Calculated properties

r2SCAN meta-GGA predicts that rhombohedral Mg5ZnO6 (No. 155) has an a-axis lattice constant of 6.024 Å and a c of 12.65 Å.
HSE06 hybrid DFT gives tetragonal lanthanum tantalate (LaTaO4) (No. 88) an a-axis lattice constant of 5.402 Å, a c of 11.60 Å, a crystal density of 7.533 g/cm³, a mean nearest-neighbour distance of 1.974 Å and a min. internuclear distance of 1.868 Å.